DFT results

crystal  system  method  remark  result
amorphous Al2O3 with 7.2 OH per nm²  reaction O-H* + MoO2Cl2 → O-MoO2Cl* + HCl at a full inhibitor layer of aniline (bound by aniline + OH* → C6H6N* + H2O; 4.5 per nm²), 1.11 nm² cell  optB88-vdW//r2SCAN+rVV10  not checked against measurements; an unconfirmed saddle; one patch of a glass that a learned potential made; the slab has a lower form  saddle-point energy relative to the isolated reactants 1.46 eV; surface reaction barrier starting from the adsorbed state 1.85 eV
amorphous HfO2 surface bearing 6.7 OH groups per nm²  reaction [C4H12NSi]* + Ru(tmm)(CO)3 → [C4H12NSi]Ru(tmm)(CO)2* + CO (Ru(tmm)(CO)3 = tricarbonyl(trimethylenemethane)ruthenium) at a full inhibitor layer of bis(dimethylamino)dimethylsilane (bound by SiMe2(NMe2)2 + H* → SiC4H12N* + C2H7N; 1.7 per nm²), less one molecule per cell,, A = 1.19 nm² per cell  optB88-vdW//r2SCAN+rVV10  not checked against measurements; an unconfirmed saddle; one patch of a glass that a learned potential made  saddle-point energy relative to the isolated reactants 1.36 eV; surface reaction barrier starting from the adsorbed state 2.41 eV
bare Ru(0001) surface  reaction HfCp(NMe2)3 → C11H22HfN3* + H* (by C-H scission; HfCp(NMe2)3 = (cyclopentadienyl)tris(dimethylamido)hafnium) at a full inhibitor layer of benzenethiol (bound by PhSH → C6H5* + S* + ½ H2; 1.9 per nm²), A = 1.57 nm² per cell  optB88-vdW//r2SCAN+rVV10  not checked against measurements; the inhibitors move aside, over an unknown barrier  saddle-point energy relative to the isolated reactants 0.61 eV; surface reaction barrier starting from the adsorbed state 1.68 eV; shift of the transition-state energy by the inhibitor, inhibited less uninhibited surface, each at its best site 2.78 eV
hydrogenated amorphous silicon carbonitride (SiCN:H) with 21% H (modelled as Si46N32C26H28)  reaction Si-N + H2O → Si-OH + H-N of one molecule with one Si-N bond, at one 1.79 Å bond picked for a low transition state and for a low product, with the attacked Si bonded to 1 H and 3 N, and the leaving N to 3 Si at angles of 89° and 120° to the bond  PBE0-D3(BJ) on r2SCAN+rVV10 geometries  barely checked against measurements; the glass is a bond-switching model; this glass's gap and easiest reactions may be those of defects; probably about 0.2 eV too low, to judge by coupled cluster on molecules; the highest of 2 saddles  transition-state energy relative to the gas-phase molecule and pristine glass 0.27 eV; activation energy Ea from the lowest-energy pre-reaction state at the bond 0.92 eV
amorphous Si3N4 with 4.3×10¹⁴ cm⁻² NH2 and 4.3×10¹⁴ cm⁻² NH  reaction N-H* + Ti(NMe2)4 → N-Ti(NMe2)3* + HNMe2 (Ti(NMe2)4 = tetrakis(dimethylamido)titanium) at a full inhibitor layer of acetic acid (bound by AcOH + NH2* → C2H3O2* + NH3; 4.3 per nm²), A = 1.16 nm² per cell  rev-vdW-DF2//r2SCAN+rVV10  not checked against measurements; its edge-sharing tetrahedra may be unusually reactive; one patch of a glass that a learned potential made; the slab has a lower form  saddle-point energy relative to the isolated reactants 0.81 eV; surface reaction barrier starting from the adsorbed state 1.54 eV; shift of the transition-state energy by the inhibitor, inhibited less uninhibited surface, each at its best site 1.08 eV; ΔE_rxn (separated reactants → adsorbed products) 0.87 eV; overall reaction energy, separated reactants to separated products 0.60 eV
amorphous SiCN:H with a hydrogen content of 39 at.% (simulation cell Si36N22C28H54)  reaction Si-N + NH3 → Si-NH2 + H-N of one molecule with one Si-N bond, one representative scissile bond of 1.77 Å making angles of 113° and 119° at N, first shells: 1 N and 3 C around the attacked Si, 3 Si around the leaving N  r2SCAN+rVV10  barely checked against measurements; the glass is a bond-switching model; probably about 0.2 eV too low, to judge by coupled cluster on molecules  transition-state energy relative to the gas-phase molecule and pristine glass 1.84 eV; activation energy Ea from the lowest-energy pre-reaction state at the bond 2.27 eV
hydroxylated m-ZrO2(-111) surface (4.5 bridging OH/nm²)  reaction [C2H3O2]* + Zr(NMe2)4 → NMe2* + [C2H3O2]Zr(NMe2)3* (Zr(NMe2)4 = tetrakis(dimethylamido)zirconium) at a full inhibitor layer of acetic acid (bound by AcOH + OH* → C2H3O2* + H2O; 4.5 per nm²), less one molecule per cell,, A = 1.33 nm² per cell  HSE06-D3(BJ)//r2SCAN+rVV10  not checked against measurements; from a constrained structure, not a true saddle; the constraint may raise the top  saddle-point energy relative to the isolated reactants 0.04 eV; surface reaction barrier starting from the adsorbed state 1.17 eV
bare Cu(111)  reaction HfCp(NMe2)3 → C11H22HfN3* + H* (by C-H scission; HfCp(NMe2)3 = (cyclopentadienyl)tris(dimethylamido)hafnium) at a full inhibitor layer of methanesulfonic acid (bound by MeSO3H → CH3SO3* + ½ H2; 5.4 per nm²), 1.48 nm² cell  optB88-vdW//r2SCAN+rVV10  not checked against measurements; a spectator ligand has slipped on or left its metal; an unconfirmed saddle; the inhibitors move aside, over an unknown barrier; the reference layer relaxed to a lower form  saddle-point energy relative to the isolated reactants 0.93 eV; surface reaction barrier starting from the adsorbed state 1.87 eV; shift of the transition-state energy by the inhibitor, inhibited less uninhibited surface, each at its best site 1.47 eV
amorphous InGaZnO4 with 6.9 OH per nm²  reaction O-H* + Ru(EtCp)2 → O-Ru(EtCp)* + EtCpH (Ru(EtCp)2 = bis(ethylcyclopentadienyl)ruthenium) at a full inhibitor layer of (dimethylamino)trimethylsilane (bound by SiMe3(NMe2) + H* → SiC3H9* + C2H7N; 3.4 per nm²), 1.16 nm² cell  r2SCAN+rVV10  not checked against measurements; from a constrained structure, not a true saddle; one patch of a glass that a learned potential made; the slab has a lower form  saddle-point energy relative to the isolated reactants 4.43 eV; shift of the transition-state energy by the inhibitor, inhibited less uninhibited surface, each at its best site 3.81 eV
amorphous TiO2 surface bearing 4.1 OH groups per nm²  reaction [C4H10O3P]H* + HfCl4 → [C4H10O3P]HfCl3* + HCl at a full inhibitor layer of butylphosphonic acid (bound by BuPO3H2 + OH* → PC4H10O3* + H2O; 3.4 per nm²), A = 1.46 nm² per cell  ωB97M-V//r2SCAN+rVV10  not checked against measurements; an unconfirmed saddle; one patch of a glass that a learned potential made  saddle-point energy relative to the isolated reactants -0.90 eV; surface reaction barrier starting from the adsorbed state 0.90 eV
TiN(100) (clean surface)  reaction Ru(EtCp)2 → C14H17Ru* + H* (by C-H scission, on the surface's metal atoms; Ru(EtCp)2 = bis(ethylcyclopentadienyl)ruthenium) at a full inhibitor layer of dichlorodimethylsilane (bound by SiMe2Cl2 → SiC2H6Cl* + Cl*; 1.7 per nm²), less one molecule per cell,, A = 1.78 nm² per cell  optB88-vdW//r2SCAN+rVV10  not checked against measurements; from a constrained structure, not a true saddle; its electronic state is in doubt; other bonds change too  saddle-point energy relative to the isolated reactants -0.30 eV; surface reaction barrier starting from the adsorbed state 1.21 eV; shift of the transition-state energy by the inhibitor, inhibited less uninhibited surface, each at its best site -0.51 eV
bare W(110) surface  reaction HfCp(NMe2)3 → Hf(C5H5)(NMe2)2* + NMe2* (HfCp(NMe2)3 = (cyclopentadienyl)tris(dimethylamido)hafnium) at a full inhibitor layer of pyrrole (bound by pyrrole → C4H4N* + ½ H2; 4.7 per nm²), A = 1.48 nm² per cell  r2SCAN+rVV10  not checked against measurements; a structure isn't fully relaxed; from a constrained structure, not a true saddle  saddle-point energy relative to the isolated reactants 4.47 eV; surface reaction barrier starting from the adsorbed state 5.53 eV; shift of the transition-state energy by the inhibitor, inhibited less uninhibited surface, each at its best site 7.44 eV
amorphous organosilicate dielectric (SiCOH) averaging 0.67 methyl groups per silicon atom (simulated as Si27C18O45H54)  reaction Si-O + NH3 → Si-NH2 + H-O of one molecule with one Si-O bond, single typical site: bond length 1.63 Å, Si under attack with 3 O and 1 C neighbors, departing O with 2 Si neighbors and a bond angle of 148°  r2SCAN+rVV10  barely checked against measurements; the glass is a bond-switching model; probably about 0.2 eV too low, to judge by coupled cluster on molecules  transition-state energy relative to the gas-phase molecule and pristine glass 1.71 eV; activation energy Ea from the lowest-energy pre-reaction state at the bond 1.91 eV
amorphous SiO2 surface bearing 4.1 OH groups per nm²  reaction MoF6 → MoF5* + F* at a full inhibitor layer of butylphosphonic acid (bound by BuPO3H2 + OH* → PC4H10O3* + H2O; 3.4 per nm²), A = 1.45 nm² per cell  HSE06-D3(BJ)//r2SCAN+rVV10  not checked against measurements; an unconfirmed saddle; one patch of a glass that a learned potential made; the slab has a lower form  saddle-point energy relative to the isolated reactants 1.09 eV; surface reaction barrier starting from the adsorbed state 1.72 eV
bare Mo(110) surface  reaction Mo(PhEt)2 → C16H19Mo* + H* (by C-H scission; Mo(PhEt)2 = bis(ethylbenzene)molybdenum), A = 1.12 nm² per cell  RPBE//r2SCAN+rVV10  r2SCAN+rVV10 missed its lab check on barriers; a lower path may exist; a structure isn't fully relaxed; crowded by its periodic images  saddle-point energy relative to the isolated reactants 0.07 eV
amorphous Ta2O5 surface bearing 4.7 OH groups per nm²  reaction O-[C3H9Si]* + HfCl4 → O-HfCl3* + [C3H9Si]Cl at a full inhibitor layer of (dimethylamino)trimethylsilane (bound by SiMe3(NMe2) + H* → SiC3H9* + C2H7N; 3.9 per nm²), less one molecule per cell,, A = 1.27 nm² per cell  optB88-vdW//r2SCAN+rVV10  not checked against measurements; one patch of a glass that a learned potential made; the slab has a lower form  saddle-point energy relative to the isolated reactants 1.16 eV; surface reaction barrier starting from the adsorbed state 1.98 eV; ΔE_rxn (separated reactants → adsorbed products) 0.30 eV; overall reaction energy, separated reactants to separated products 0.05 eV